Relaxed structures from a DFT study of an Al vacancy near the interface of pseudomorphic Al0.5Ga0.5N on GaN(0001)

They can include metastable forms and reference structures, such as a clean host or a free molecule. Learned potentials proposed many of the starting structures, and made any amorphous part.

A periodic cell (Al39Ga120N160, net moment 3 μB), relaxed in HSE06:
319
Lattice="12.7344 0 0 0 11.0283 0 0 0 25.6158" pbc="T T T"
N 0.002 1.839 0.728
N 3.181 1.837 0.683
N 6.369 1.84 0.727
N 9.548 1.838 0.682
N 1.589 4.594 0.683
N 4.777 4.596 0.727
N 7.957 4.594 0.682
N 11.144 4.596 0.727
N 3.185 7.354 0.728
N 6.365 7.351 0.682
N 9.552 7.353 0.726
N 12.732 7.351 0.683
N 1.593 10.111 0.728
N 4.773 10.108 0.683
N 7.96 10.111 0.727
N 11.14 10.108 0.683
Ga 1.596 0.922 1.349
Ga 4.77 0.917 1.335
Ga 7.963 0.923 1.348
Ga 11.137 0.917 1.335
Ga 0.004 3.679 1.348
Ga 3.178 3.674 1.335
Ga 6.372 3.679 1.348
Ga 9.545 3.674 1.335
Ga 1.586 6.431 1.335
Ga 4.78 6.436 1.348
Ga 7.954 6.43 1.334
Ga 11.147 6.436 1.348
Ga 3.188 9.194 1.349
Ga 6.362 9.187 1.334
Ga 9.555 9.193 1.348
Ga 12.729 9.188 1.335
N 1.594 0.921 3.304
N 4.773 0.919 3.296
N 7.961 0.921 3.303
N 11.141 0.919 3.295
N 0.002 3.678 3.304
N 3.182 3.676 3.296
N 6.369 3.678 3.304
N 9.549 3.676 3.295
N 1.59 6.433 3.295
N 4.777 6.435 3.304
N 7.957 6.432 3.295
N 11.144 6.435 3.304
N 3.185 9.192 3.304
N 6.365 9.19 3.295
N 9.553 9.192 3.303
N 12.733 9.19 3.296
Ga -0.001 1.838 3.93
Ga 3.184 1.839 3.934
Ga 6.366 1.838 3.931
Ga 9.552 1.839 3.934
Ga 1.593 4.596 3.934
Ga 4.774 4.595 3.931
Ga 7.96 4.596 3.934
Ga 11.142 4.595 3.93
Ga 0.001 7.354 3.933
Ga 3.182 7.353 3.93
Ga 6.368 7.353 3.933
Ga 9.55 7.352 3.93
Ga 1.591 10.11 3.931
Ga 4.776 10.11 3.934
Ga 7.958 10.109 3.929
Ga 11.144 10.11 3.933
N 0.001 1.838 5.889
N 3.184 1.839 5.892
N 6.367 1.839 5.89
N 9.552 1.839 5.892
N 1.593 4.596 5.891
N 4.776 4.595 5.89
N 7.96 4.596 5.892
N 11.143 4.595 5.889
N 0.002 7.354 5.891
N 3.183 7.354 5.889
N 6.368 7.353 5.891
N 9.551 7.353 5.889
N 1.592 10.11 5.891
N 4.776 10.11 5.891
N 7.959 10.109 5.888
N 11.144 10.11 5.891
Ga 1.592 0.92 6.525
Ga 4.775 0.92 6.524
Ga 7.959 0.918 6.521
Ga 11.144 0.919 6.523
Ga 0.001 3.676 6.523
Ga 3.184 3.677 6.524
Ga 6.367 3.676 6.524
Ga 9.552 3.677 6.523
Ga 1.593 6.434 6.524
Ga 4.774 6.434 6.521
Ga 7.96 6.434 6.523
Ga 11.144 6.434 6.52
Ga 0.001 9.191 6.524
Ga 3.183 9.191 6.524
Ga 6.368 9.192 6.523
Ga 9.551 9.192 6.522
N 1.592 0.921 8.486
N 4.774 0.92 8.481
N 7.959 0.916 8.48
N 11.145 0.919 8.48
N 0.002 3.676 8.482
N 3.184 3.676 8.481
N 6.368 3.677 8.486
N 9.552 3.676 8.482
N 1.593 6.434 8.481
N 4.773 6.435 8.479
N 7.96 6.435 8.482
N 11.145 6.435 8.478
N 0.001 9.192 8.482
N 3.183 9.191 8.485
N 6.367 9.193 8.48
N 9.551 9.193 8.481
Ga -0.001 1.839 9.119
Ga 3.185 1.84 9.117
Ga 6.367 1.834 9.113
Ga 9.552 1.835 9.109
Ga 1.594 4.597 9.115
Ga 4.772 4.598 9.113
Ga 7.962 4.597 9.11
Ga 11.146 4.597 9.11
Ga 0.003 7.354 9.114
Ga 3.182 7.353 9.118
Ga 6.365 7.355 9.108
Ga 9.554 7.354 9.11
Ga 1.591 10.111 9.119
Ga 4.776 10.111 9.116
Ga 7.958 10.108 9.119
Ga 11.145 10.111 9.115
N 3.188 1.843 11.076
N 6.369 1.833 11.071
N 9.551 1.833 11.062
N 12.731 1.839 11.08
N 1.596 4.598 11.072
N 4.773 4.599 11.07
N 7.965 4.598 11.08
N 11.146 4.599 11.066
N 0.005 7.356 11.072
N 3.181 7.353 11.079
N 6.364 7.354 11.062
N 9.556 7.352 11.066
N 1.59 10.111 11.079
N 4.777 10.112 11.072
N 7.956 10.104 11.081
N 11.146 10.111 11.071
Ga 1.594 0.924 11.707
Ga 4.776 0.92 11.718
Ga 7.962 0.918 11.704
Ga 11.139 0.918 11.717
Ga 0.002 3.681 11.705
Ga 3.184 3.679 11.718
Ga 6.377 3.681 11.686
Ga 9.55 3.676 11.695
Ga 1.59 6.433 11.715
Ga 4.777 6.436 11.703
Ga 7.959 6.432 11.695
Ga 11.146 6.435 11.7
Ga -0.001 9.191 11.715
Ga 3.185 9.194 11.705
Ga 6.362 9.187 11.716
Ga 9.555 9.189 11.705
N 9.754 3.522 13.609
N 6.187 3.572 13.598
N 7.927 6.687 13.609
N 1.623 0.939 13.663
N 4.733 0.892 13.686
N 7.99 0.922 13.663
N 11.128 0.883 13.686
N 0.047 3.696 13.66
N 3.14 3.663 13.686
N 1.561 6.417 13.685
N 4.793 6.458 13.662
N 11.183 6.456 13.659
N 3.207 9.208 13.661
N 6.319 9.191 13.686
N 9.594 9.222 13.661
N 12.711 9.17 13.685
Ga 0.003 1.843 14.279
Al 3.181 1.843 14.267
Ga 6.376 1.798 14.303
Al 9.553 1.782 14.288
Al 1.591 4.599 14.27
Ga 4.748 4.624 14.303
Ga 11.176 4.619 14.296
Al 0.006 7.355 14.268
Ga 3.174 7.36 14.283
Al 6.318 7.379 14.289
Ga 9.59 7.369 14.297
Ga 1.593 10.116 14.281
Al 4.758 10.112 14.27
Ga 7.96 10.096 14.281
Al 11.155 10.103 14.27
N 3.148 1.821 16.165
N 6.391 1.84 16.248
N 9.518 1.804 16.172
N 0.028 1.856 16.24
N 1.557 4.579 16.167
N 4.79 4.616 16.248
N 11.18 4.616 16.244
N 6.321 7.34 16.173
N 12.702 7.333 16.165
N 3.208 7.369 16.242
N 9.588 7.375 16.244
N 1.619 10.127 16.241
N 4.736 10.089 16.167
N 7.986 10.122 16.241
N 11.114 10.088 16.167
N 7.922 4.574 16.353
Al 1.595 0.922 16.804
Ga 4.756 0.908 16.814
Al 7.962 0.917 16.814
Ga 11.139 0.909 16.814
Al 0.008 3.679 16.808
Ga 3.165 3.669 16.814
Al 6.345 3.663 16.798
Ga 9.556 3.661 16.79
Ga 1.58 6.428 16.813
Al 4.774 6.438 16.816
Ga 7.949 6.445 16.791
Al 11.149 6.437 16.813
Al 3.184 9.193 16.808
Ga 6.353 9.19 16.815
Al 9.558 9.197 16.808
Ga 12.726 9.183 16.812
N 1.624 0.938 18.699
N 7.991 0.936 18.705
N 0.034 3.695 18.701
N 6.386 3.688 18.702
N 4.805 6.453 18.706
N 11.176 6.453 18.704
N 3.214 9.209 18.702
N 9.585 9.212 18.701
N 4.738 0.898 18.771
N 11.112 0.898 18.771
N 3.147 3.657 18.772
N 9.527 3.652 18.767
N 1.558 6.414 18.771
N 7.925 6.425 18.767
N 6.332 9.174 18.772
N 12.702 9.171 18.77
Ga 0.007 1.843 19.34
Al 3.174 1.834 19.34
Ga 6.371 1.839 19.341
Al 9.546 1.833 19.338
Al 1.583 4.592 19.341
Ga 4.778 4.599 19.342
Al 7.951 4.591 19.313
Ga 11.15 4.598 19.339
Al 12.728 7.349 19.341
Ga 3.188 7.357 19.342
Al 6.359 7.35 19.339
Ga 9.557 7.358 19.339
Ga 1.598 10.114 19.34
Al 4.766 10.105 19.341
Ga 7.966 10.112 19.342
Al 11.137 10.105 19.34
N 3.147 1.818 21.231
N 9.515 1.816 21.23
N 1.555 4.575 21.232
N 7.922 4.574 21.216
N 6.33 7.332 21.231
N 12.699 7.332 21.232
N 4.738 10.089 21.232
N 11.107 10.088 21.231
N 0.029 1.856 21.3
N 6.396 1.854 21.301
N 4.803 4.613 21.301
N 11.172 4.613 21.3
N 3.212 7.37 21.302
N 9.581 7.37 21.3
N 1.621 10.127 21.3
N 7.988 10.126 21.301
Al 1.596 0.922 21.87
Ga 4.763 0.913 21.869
Al 7.963 0.921 21.869
Ga 11.131 0.913 21.868
Al 0.004 3.679 21.87
Ga 3.172 3.67 21.869
Al 6.373 3.68 21.864
Ga 9.537 3.671 21.861
Ga 1.58 6.427 21.869
Al 4.779 6.437 21.869
Ga 7.948 6.424 21.862
Al 11.146 6.436 21.869
Al 3.187 9.194 21.871
Ga 6.356 9.184 21.868
Al 9.555 9.193 21.87
Ga 12.723 9.184 21.869
N 1.626 0.94 23.764
N 4.74 0.9 23.826
N 7.993 0.939 23.763
N 11.108 0.9 23.826
N 0.034 3.696 23.764
N 3.149 3.656 23.826
N 6.402 3.697 23.76
N 9.515 3.657 23.822
N 1.557 6.414 23.827
N 7.924 6.413 23.822
N 4.809 6.454 23.764
N 11.177 6.454 23.763
N 3.218 9.211 23.765
N 6.332 9.171 23.826
N 9.585 9.211 23.764
N 12.7 9.171 23.826
Ga 0.004 1.841 24.392
Al 3.179 1.836 24.401
Ga 6.372 1.842 24.39
Al 9.546 1.837 24.399
Al 1.587 4.593 24.401
Ga 4.781 4.598 24.39
Al 7.955 4.593 24.398
Ga 11.146 4.598 24.39
Al 6.363 7.35 24.399
Ga 3.188 7.355 24.392
Ga 9.555 7.355 24.39
Al 12.73 7.35 24.401
Ga 1.596 10.113 24.392
Al 4.771 10.107 24.401
Ga 7.964 10.113 24.391
Al 11.138 10.107 24.4

A periodic cell (Al39Ga120N160, net moment 1 μB), relaxed in HSE06:
319
Lattice="12.7344 0 0 0 11.0283 0 0 0 25.6158" pbc="T T T"
N 0.002 1.839 0.727
N 3.182 1.837 0.684
N 6.369 1.839 0.727
N 9.549 1.837 0.682
N 1.59 4.594 0.683
N 4.778 4.596 0.727
N 7.957 4.594 0.682
N 11.145 4.596 0.726
N 3.186 7.353 0.728
N 6.366 7.351 0.683
N 9.553 7.353 0.727
N 12.732 7.351 0.683
N 1.594 10.11 0.727
N 4.774 10.108 0.684
N 7.961 10.11 0.728
N 11.141 10.108 0.682
Ga 1.597 0.922 1.35
Ga 4.771 0.916 1.336
Ga 7.964 0.922 1.349
Ga 11.138 0.916 1.335
Ga 0.005 3.679 1.349
Ga 3.179 3.673 1.336
Ga 6.373 3.679 1.35
Ga 9.546 3.673 1.335
Ga 1.587 6.43 1.336
Ga 4.781 6.436 1.35
Ga 7.954 6.43 1.336
Ga 11.148 6.436 1.349
Ga 3.188 9.193 1.35
Ga 6.362 9.187 1.336
Ga 9.556 9.193 1.349
Ga 12.729 9.187 1.336
N 1.593 0.92 3.304
N 4.774 0.918 3.296
N 7.961 0.921 3.303
N 11.141 0.918 3.295
N 0.002 3.677 3.303
N 3.182 3.675 3.296
N 6.369 3.677 3.304
N 9.549 3.675 3.294
N 1.59 6.432 3.295
N 4.777 6.434 3.304
N 7.957 6.432 3.295
N 11.144 6.434 3.303
N 3.185 9.192 3.304
N 6.365 9.189 3.295
N 9.553 9.191 3.303
N 12.733 9.19 3.295
Ga -0.001 1.838 3.932
Ga 3.184 1.839 3.935
Ga 6.366 1.838 3.932
Ga 9.552 1.839 3.934
Ga 1.592 4.596 3.935
Ga 4.774 4.594 3.932
Ga 7.96 4.596 3.935
Ga 11.142 4.594 3.931
Ga 0.001 7.353 3.934
Ga 3.182 7.352 3.931
Ga 6.369 7.353 3.934
Ga 9.55 7.352 3.931
Ga 1.591 10.109 3.933
Ga 4.776 10.11 3.934
Ga 7.959 10.109 3.93
Ga 11.144 10.11 3.935
N 0 1.838 5.889
N 3.183 1.838 5.891
N 6.367 1.838 5.89
N 9.552 1.839 5.89
N 1.591 4.596 5.891
N 4.775 4.595 5.89
N 7.959 4.596 5.891
N 11.142 4.595 5.888
N 0.001 7.354 5.89
N 3.182 7.353 5.888
N 6.368 7.353 5.891
N 9.551 7.352 5.889
N 1.591 10.11 5.891
N 4.775 10.11 5.891
N 7.959 10.109 5.887
N 11.144 10.111 5.891
Ga 1.59 0.92 6.527
Ga 4.774 0.92 6.523
Ga 7.96 0.919 6.522
Ga 11.143 0.92 6.526
Ga 3.182 3.676 6.523
Ga 6.368 3.676 6.525
Ga 9.552 3.676 6.525
Ga 12.733 3.676 6.525
Ga 1.591 6.434 6.524
Ga 4.773 6.434 6.52
Ga 7.96 6.433 6.524
Ga 11.144 6.432 6.522
Ga 0 9.191 6.525
Ga 3.182 9.191 6.524
Ga 6.368 9.193 6.522
Ga 9.551 9.192 6.522
N 1.59 0.92 8.486
N 4.772 0.919 8.479
N 7.96 0.917 8.478
N 11.143 0.921 8.48
N 3.181 3.676 8.479
N 6.368 3.676 8.486
N 9.551 3.676 8.479
N 12.733 3.676 8.482
N 1.592 6.434 8.481
N 4.772 6.436 8.477
N 7.96 6.433 8.483
N 11.145 6.432 8.477
N 0 9.191 8.482
N 3.182 9.191 8.484
N 6.367 9.194 8.478
N 9.552 9.194 8.48
Ga 3.183 1.84 9.116
Ga 6.367 1.831 9.108
Ga 9.552 1.84 9.12
Ga 12.73 1.84 9.122
Ga 1.589 4.596 9.115
Ga 4.77 4.597 9.107
Ga 7.967 4.593 9.116
Ga 11.14 4.594 9.123
Ga 0 7.353 9.115
Ga 3.18 7.353 9.116
Ga 6.364 7.356 9.103
Ga 9.557 7.355 9.106
Ga 1.589 10.111 9.119
Ga 4.775 10.111 9.113
Ga 7.96 10.11 9.117
Ga 11.145 10.114 9.116
N 3.186 1.842 11.075
N 6.367 1.828 11.065
N 9.549 1.836 11.064
N 12.73 1.839 11.081
N 1.593 4.597 11.071
N 4.768 4.599 11.066
N 7.966 4.596 11.083
N 11.14 4.597 11.07
N 0.005 7.355 11.072
N 3.18 7.353 11.078
N 6.362 7.357 11.058
N 9.559 7.354 11.062
N 1.589 10.111 11.079
N 4.775 10.112 11.071
N 7.957 10.104 11.079
N 11.148 10.112 11.071
Ga 1.589 0.924 11.707
Ga 4.774 0.919 11.712
Ga 7.968 0.921 11.703
Ga 11.134 0.923 11.725
Ga 3.178 3.679 11.711
Ga 6.377 3.678 11.654
Ga 12.728 3.681 11.713
Ga 1.588 6.431 11.712
Ga 4.777 6.436 11.695
Ga 7.962 6.431 11.664
Ga 11.147 6.428 11.702
Ga 3.183 9.194 11.702
Ga 6.363 9.191 11.709
Ga 9.558 9.191 11.7
Ga 12.731 9.189 11.716
Ga 9.555 3.671 11.785
N 6.14 3.547 13.573
N 7.927 6.737 13.587
N 1.624 0.937 13.663
N 4.733 0.892 13.684
N 7.997 0.925 13.662
N 11.131 0.873 13.689
N 9.653 3.574 13.663
N 0.056 3.696 13.662
N 3.142 3.662 13.684
N 1.566 6.415 13.684
N 11.187 6.448 13.659
N 4.796 6.459 13.661
N 3.209 9.207 13.66
N 6.323 9.198 13.683
N 9.595 9.22 13.659
N 12.713 9.163 13.686
Al 3.179 1.84 14.264
Ga 6.383 1.776 14.296
Ga 12.731 1.846 14.27
Al 9.565 1.85 14.259
Al 1.583 4.596 14.267
Ga 4.725 4.631 14.305
Ga 11.121 4.572 14.267
Al 0.005 7.345 14.265
Ga 3.169 7.361 14.28
Al 6.302 7.401 14.289
Ga 9.616 7.373 14.291
Ga 1.59 10.114 14.277
Al 4.757 10.114 14.266
Ga 7.971 10.106 14.277
Al 11.159 10.107 14.267
N 3.151 1.82 16.164
N 6.393 1.841 16.244
N 9.524 1.802 16.17
N 0.031 1.854 16.238
N 1.562 4.579 16.167
N 4.793 4.614 16.248
N 11.184 4.614 16.242
N 6.324 7.339 16.171
N 12.705 7.331 16.165
N 3.212 7.368 16.241
N 9.588 7.372 16.241
N 1.621 10.125 16.24
N 4.738 10.088 16.165
N 7.989 10.121 16.24
N 11.117 10.083 16.167
N 7.919 4.576 16.439
Al 1.593 0.921 16.801
Ga 4.755 0.905 16.812
Al 7.973 0.918 16.809
Ga 11.141 0.907 16.805
Al 6.316 3.643 16.823
Ga 9.588 3.643 16.789
Al 0.008 3.678 16.799
Ga 3.159 3.666 16.815
Ga 1.581 6.427 16.811
Al 4.774 6.438 16.819
Al 11.155 6.428 16.806
Ga 7.953 6.481 16.813
Al 3.184 9.192 16.806
Ga 6.355 9.198 16.814
Al 9.563 9.199 16.806
Ga 12.729 9.18 16.809
N 1.627 0.937 18.697
N 7.992 0.935 18.703
N 0.037 3.694 18.698
N 6.388 3.687 18.711
N 4.808 6.452 18.707
N 11.178 6.452 18.701
N 3.217 9.208 18.7
N 9.586 9.21 18.7
N 4.741 0.898 18.77
N 11.114 0.897 18.768
N 3.15 3.656 18.772
N 9.526 3.652 18.768
N 1.561 6.413 18.771
N 7.927 6.424 18.774
N 6.334 9.173 18.771
N 12.705 9.169 18.769
Ga 0.009 1.841 19.336
Al 3.175 1.832 19.34
Ga 6.375 1.831 19.346
Al 9.549 1.83 19.336
Al 1.584 4.59 19.339
Ga 4.775 4.601 19.349
Al 7.956 4.589 19.326
Ga 11.154 4.598 19.337
Al 12.73 7.348 19.339
Ga 3.188 7.358 19.343
Al 6.358 7.352 19.345
Ga 9.566 7.359 19.343
Ga 1.599 10.114 19.338
Al 4.767 10.104 19.341
Ga 7.969 10.111 19.341
Al 11.14 10.105 19.338
N 3.149 1.817 21.231
N 9.516 1.815 21.229
N 1.557 4.574 21.231
N 7.924 4.574 21.222
N 6.331 7.332 21.233
N 12.7 7.331 21.23
N 4.74 10.088 21.232
N 11.108 10.087 21.23
N 0.031 1.855 21.298
N 6.397 1.853 21.302
N 4.804 4.612 21.304
N 11.174 4.612 21.298
N 3.213 7.369 21.302
N 9.582 7.369 21.301
N 1.623 10.126 21.299
N 7.99 10.125 21.3
Al 1.596 0.921 21.869
Ga 4.764 0.912 21.871
Al 7.966 0.92 21.87
Ga 11.134 0.912 21.867
Al 0.005 3.678 21.869
Ga 3.172 3.668 21.871
Al 6.374 3.679 21.868
Ga 9.541 3.669 21.864
Ga 1.581 6.426 21.869
Al 4.78 6.436 21.873
Ga 7.949 6.425 21.866
Al 11.149 6.434 21.869
Al 3.188 9.193 21.871
Ga 6.357 9.184 21.871
Al 9.557 9.193 21.871
Ga 12.725 9.183 21.868
N 1.627 0.939 23.763
N 4.742 0.899 23.827
N 7.995 0.939 23.764
N 11.109 0.899 23.824
N 0.035 3.696 23.763
N 3.15 3.656 23.827
N 6.403 3.696 23.762
N 9.517 3.656 23.822
N 1.558 6.413 23.826
N 7.925 6.412 23.824
N 4.811 6.453 23.765
N 11.178 6.453 23.763
N 3.219 9.21 23.764
N 6.333 9.17 23.827
N 9.586 9.21 23.764
N 12.701 9.17 23.825
Ga 0.005 1.841 24.392
Al 3.18 1.835 24.402
Ga 6.373 1.841 24.392
Al 9.548 1.836 24.4
Al 1.588 4.592 24.402
Ga 4.782 4.597 24.393
Al 7.956 4.592 24.4
Ga 11.148 4.597 24.391
Al 6.364 7.349 24.401
Al 12.731 7.35 24.401
Ga 3.189 7.355 24.394
Ga 9.557 7.354 24.392
Ga 1.597 10.112 24.393
Al 4.772 10.107 24.402
Ga 7.965 10.112 24.393
Al 11.139 10.107 24.401

A periodic cell (Al39Ga120N160, charge -1, net moment 2 μB), relaxed in HSE06:
319
Lattice="12.7344 0 0 0 11.0283 0 0 0 25.6158" pbc="T T T"
N 0.002 1.839 0.723
N 3.182 1.837 0.68
N 6.369 1.84 0.723
N 9.549 1.837 0.677
N 1.59 4.594 0.68
N 4.777 4.596 0.723
N 7.957 4.594 0.677
N 11.144 4.596 0.722
N 3.185 7.354 0.725
N 6.365 7.351 0.678
N 9.553 7.353 0.721
N 12.732 7.351 0.679
N 1.594 10.111 0.724
N 4.773 10.108 0.68
N 7.961 10.111 0.723
N 11.14 10.108 0.678
Ga 1.596 0.922 1.348
Ga 4.771 0.917 1.335
Ga 7.964 0.922 1.347
Ga 11.137 0.916 1.333
Ga 0.004 3.679 1.347
Ga 3.179 3.674 1.335
Ga 6.372 3.679 1.347
Ga 9.546 3.674 1.333
Ga 1.586 6.431 1.334
Ga 4.781 6.436 1.347
Ga 7.954 6.43 1.333
Ga 11.147 6.436 1.346
Ga 3.188 9.194 1.348
Ga 6.362 9.187 1.333
Ga 9.556 9.193 1.346
Ga 12.729 9.188 1.334
N 1.593 0.92 3.301
N 4.773 0.918 3.293
N 7.96 0.92 3.3
N 11.14 0.918 3.292
N 0.001 3.677 3.3
N 3.181 3.675 3.293
N 6.369 3.677 3.3
N 9.549 3.675 3.291
N 1.589 6.432 3.292
N 4.777 6.434 3.301
N 7.957 6.432 3.291
N 11.144 6.434 3.299
N 3.185 9.192 3.301
N 6.365 9.189 3.292
N 9.553 9.191 3.299
N 12.732 9.19 3.293
Ga 3.184 1.839 3.937
Ga 6.367 1.838 3.934
Ga 9.552 1.839 3.936
Ga 12.733 1.838 3.933
Ga 1.592 4.596 3.936
Ga 4.775 4.594 3.934
Ga 7.96 4.596 3.936
Ga 11.141 4.595 3.933
Ga 0 7.353 3.936
Ga 3.182 7.352 3.933
Ga 6.369 7.353 3.936
Ga 9.549 7.352 3.932
Ga 1.59 10.109 3.934
Ga 4.776 10.11 3.936
Ga 7.958 10.108 3.932
Ga 11.143 10.11 3.936
N -0.001 1.838 5.888
N 3.183 1.838 5.89
N 6.367 1.838 5.889
N 9.551 1.838 5.888
N 1.591 4.596 5.89
N 4.775 4.594 5.889
N 7.959 4.595 5.888
N 11.142 4.595 5.886
N 0 7.353 5.889
N 3.182 7.353 5.887
N 6.368 7.353 5.888
N 9.55 7.352 5.886
N 1.591 10.11 5.89
N 4.775 10.109 5.89
N 7.959 10.108 5.885
N 11.142 10.109 5.889
Ga 1.59 0.92 6.531
Ga 4.775 0.919 6.529
Ga 7.96 0.917 6.528
Ga 11.142 0.919 6.531
Ga 3.183 3.677 6.529
Ga 6.369 3.677 6.533
Ga 9.55 3.676 6.532
Ga 12.732 3.676 6.53
Ga 1.591 6.434 6.53
Ga 4.775 6.434 6.527
Ga 7.96 6.432 6.531
Ga 11.141 6.433 6.529
Ga 3.182 9.19 6.53
Ga 6.368 9.19 6.53
Ga 9.55 9.189 6.53
Ga 12.733 9.19 6.531
N 1.59 0.92 8.487
N 4.773 0.919 8.481
N 7.959 0.915 8.479
N 11.143 0.919 8.48
N 3.181 3.676 8.48
N 6.37 3.677 8.487
N 9.55 3.676 8.479
N 12.733 3.675 8.482
N 1.591 6.434 8.482
N 4.772 6.436 8.478
N 7.959 6.432 8.478
N 11.142 6.433 8.479
N -0.001 9.19 8.482
N 3.182 9.191 8.485
N 6.367 9.191 8.479
N 9.55 9.189 8.482
Ga 3.184 1.84 9.123
Ga 6.369 1.833 9.118
Ga 9.551 1.84 9.127
Ga 12.729 1.839 9.13
Ga 1.589 4.596 9.123
Ga 4.773 4.598 9.117
Ga 7.968 4.6 9.139
Ga 11.138 4.595 9.132
Ga 9.548 7.349 9.132
Ga 3.182 7.351 9.125
Ga 6.37 7.351 9.126
Ga 12.731 7.351 9.124
Ga 1.588 10.109 9.126
Ga 4.778 10.108 9.123
Ga 7.959 10.105 9.13
Ga 11.14 10.11 9.126
N 3.187 1.843 11.078
N 6.368 1.829 11.069
N 9.55 1.831 11.064
N 12.729 1.839 11.084
N 1.593 4.598 11.073
N 4.769 4.6 11.069
N 7.969 4.6 11.085
N 11.141 4.597 11.071
N 9.552 7.347 11.071
N 0.003 7.354 11.075
N 3.178 7.354 11.081
N 6.361 7.354 11.063
N 1.588 10.112 11.082
N 4.776 10.112 11.074
N 7.956 10.1 11.084
N 11.146 10.109 11.073
Ga 1.59 0.925 11.713
Ga 4.777 0.919 11.72
Ga 7.97 0.916 11.71
Ga 11.132 0.919 11.732
Ga 3.182 3.682 11.719
Ga 6.388 3.687 11.665
Ga 12.725 3.683 11.721
Ga 1.586 6.432 11.72
Ga 4.783 6.441 11.707
Ga 11.137 6.429 11.715
Ga 3.184 9.195 11.708
Ga 6.365 9.179 11.731
Ga 9.554 9.178 11.722
Ga 12.728 9.188 11.722
Ga 9.547 3.672 11.794
Ga 7.956 6.43 11.794
N 6.14 3.544 13.576
N 1.627 0.94 13.667
N 4.731 0.9 13.689
N 8.001 0.92 13.666
N 11.146 0.86 13.694
N 9.695 3.534 13.657
N 0.065 3.699 13.667
N 3.147 3.669 13.689
N 1.565 6.42 13.689
N 4.795 6.471 13.665
N 11.179 6.451 13.666
N 7.907 6.626 13.657
N 3.205 9.214 13.664
N 6.305 9.216 13.693
N 9.607 9.226 13.669
N 12.718 9.161 13.689
Al 3.181 1.848 14.266
Ga 6.391 1.778 14.296
Al 9.578 1.831 14.259
Ga 12.73 1.85 14.27
Al 1.588 4.602 14.268
Ga 4.742 4.647 14.299
Ga 11.116 4.579 14.262
Ga 9.526 7.332 14.262
Al 12.727 7.343 14.265
Ga 3.179 7.365 14.279
Al 6.377 7.375 14.26
Ga 1.589 10.116 14.278
Al 4.758 10.117 14.269
Ga 7.97 10.089 14.269
Al 11.157 10.095 14.27
N 3.151 1.825 16.168
N 6.394 1.842 16.248
N 9.527 1.796 16.173
N 0.032 1.857 16.242
N 1.564 4.582 16.17
N 4.795 4.619 16.249
N 11.185 4.615 16.244
N 12.706 7.332 16.169
N 3.21 7.373 16.245
N 6.319 7.35 16.174
N 9.59 7.376 16.244
N 1.621 10.129 16.244
N 4.733 10.096 16.172
N 7.988 10.122 16.242
N 11.121 10.084 16.174
N 7.921 4.572 16.437
Al 1.594 0.925 16.798
Ga 4.756 0.909 16.809
Al 7.973 0.915 16.803
Ga 11.143 0.906 16.802
Al 6.322 3.649 16.814
Ga 9.585 3.645 16.771
Al 0.007 3.682 16.795
Ga 3.164 3.674 16.809
Ga 1.581 6.431 16.807
Al 4.78 6.447 16.808
Al 11.146 6.434 16.794
Ga 7.95 6.476 16.772
Al 3.184 9.195 16.804
Ga 6.354 9.194 16.803
Al 9.561 9.192 16.795
Ga 12.728 9.181 16.806
N 1.627 0.939 18.699
N 7.992 0.937 18.703
N 0.038 3.696 18.698
N 6.386 3.688 18.71
N 4.806 6.454 18.705
N 11.179 6.454 18.699
N 3.216 9.211 18.703
N 9.586 9.213 18.699
N 4.741 0.901 18.772
N 11.116 0.898 18.771
N 3.15 3.659 18.772
N 9.527 3.652 18.765
N 1.561 6.415 18.772
N 7.926 6.425 18.765
N 6.333 9.177 18.771
N 12.706 9.171 18.772
Ga 0.009 1.844 19.331
Al 3.176 1.836 19.335
Ga 6.376 1.834 19.339
Al 9.549 1.833 19.328
Al 1.584 4.593 19.334
Ga 4.777 4.604 19.34
Al 7.957 4.594 19.311
Ga 11.152 4.6 19.326
Al 12.728 7.348 19.332
Ga 3.189 7.359 19.336
Al 6.362 7.353 19.33
Ga 9.56 7.358 19.326
Ga 1.599 10.115 19.334
Al 4.768 10.106 19.335
Ga 7.969 10.112 19.331
Al 11.139 10.105 19.331
N 3.148 1.819 21.23
N 9.516 1.816 21.226
N 1.557 4.575 21.23
N 7.924 4.575 21.215
N 6.331 7.333 21.227
N 12.7 7.332 21.229
N 4.739 10.09 21.23
N 11.108 10.088 21.228
N 0.031 1.856 21.297
N 6.397 1.854 21.301
N 4.804 4.614 21.302
N 11.174 4.613 21.295
N 3.213 7.371 21.3
N 9.582 7.37 21.295
N 1.622 10.128 21.299
N 7.99 10.126 21.298
Al 1.596 0.923 21.865
Ga 4.765 0.913 21.864
Al 7.966 0.921 21.863
Ga 11.133 0.913 21.86
Al 0.004 3.68 21.863
Ga 3.172 3.671 21.864
Al 6.374 3.68 21.859
Ga 9.54 3.671 21.854
Ga 1.581 6.428 21.863
Al 4.78 6.438 21.865
Ga 7.95 6.426 21.854
Al 11.147 6.436 21.86
Al 3.188 9.194 21.865
Ga 6.358 9.185 21.861
Al 9.556 9.192 21.862
Ga 12.724 9.185 21.861
N 1.627 0.94 23.761
N 4.741 0.9 23.824
N 7.995 0.94 23.76
N 11.109 0.9 23.821
N 0.035 3.697 23.76
N 3.15 3.657 23.824
N 6.403 3.697 23.757
N 9.516 3.657 23.818
N 1.558 6.414 23.823
N 7.925 6.413 23.818
N 4.811 6.454 23.761
N 11.178 6.454 23.758
N 3.219 9.211 23.762
N 6.333 9.171 23.822
N 9.586 9.211 23.759
N 12.701 9.171 23.822
Ga 0.005 1.842 24.387
Al 3.18 1.836 24.398
Ga 6.373 1.842 24.386
Al 9.548 1.837 24.394
Al 1.588 4.593 24.397
Ga 4.782 4.599 24.387
Al 7.956 4.594 24.394
Ga 11.147 4.598 24.385
Ga 3.189 7.356 24.389
Al 6.365 7.35 24.395
Ga 9.556 7.355 24.385
Al 12.73 7.35 24.396
Ga 1.597 10.113 24.388
Al 4.772 10.107 24.397
Ga 7.965 10.113 24.387
Al 11.139 10.108 24.395
